Calculated properties

We ran DFT-r2SCAN on amorphous Y45Zr34Ta21 oxide (remark: a learned potential made the glass) and found that its zero-frequency dielectric constant is 21.5.
We ran r²SCAN with HSE06's shift on a-Hf₀.₆₇Si₀.₂₁Al₀.₁₂O₁.₇₉₈N₀.₀₉₅ (remark: a learned potential made the glass) and found that its computed Tauc gap is 5.07 eV and its refractive index (633 nm) is 1.968.
We ran r²SCAN+rVV10 on a-(SnO₂)₀.₇₇(GeO₂)₀.₂₃ (remark: a learned potential made the glass) and found that its mass per unit volume is 6.098 g/cm3, its modulus of elasticity in tension is 112 GPa, its mean number of nearest neighbours around a cation is 5.63, its average bond distance is 2.019 Å and its ΔE_form is -1.71 eV/atom.
When amorphous 68.4ZrO₂·31.6Ta₂O₅ is calculated with DFT-r2SCAN (remark: a learned potential made the glass), the zero-frequency dielectric constant is 22.1.
We ran DFT-r2SCAN on amorphous 57.3SiO₂·12.4B₂O₃·15.7TiO₂·14.6MgO (remark: a learned potential made the glass) and found that its zero-frequency dielectric constant is 5.86.
We ran r²SCAN with HSE06's shift on amorphous 85HfO₂·15MgO (remark: a learned potential made the glass) and found that its computed Tauc gap is 5.45 eV and its refractive index (633 nm) is 2.068.
When amorphous Nb71Ti19Ta10 oxide is calculated with DFT-r2SCAN (remark: a learned potential made the glass), the zero-frequency dielectric constant is 27.1.
When amorphous 70.1SiO₂·13B₂O₃·16.9GeO₂ is calculated with DFT-r2SCAN (remark: a learned potential made the glass), the zero-frequency dielectric constant is 4.08.